{"formula": "gaseous MnO", "case": "name: manganese monoxide", "xc": "B2GP-PLYP-D3(BJ)//ωB97X-D3(BJ)", "vertical IE [eV]": 8.59}